DFT results

| Formula | Symmetry | System | Functional | Median mean free path of heat carriers [nm] | Median v_g (heat carriers) [km s⁻¹] | Median τ_ph (heat carriers) [ps] |
|---|---|---|---|---|---|---|
| BiMgSrF | P4/nmm, no. 129 | temp. 600 K | r²SCAN+rVV10 | 6.9 | 1.8 | 4.9 |
| IrCuF₆ | P1̄, no. 2 | temp. 300 K | r²SCAN | 20 | 2.5 | 7.6 |
| CrCoLa₂O₆ | P2₁/c, no. 14 | temp. 600 K | r²SCAN+U | 17 | 3.1 | 4.8 |
| Ga₃Sr₃N₅ | P1̄, no. 2 | temp. 600 K | r²SCAN | 33 | 2.9 | 9.1 |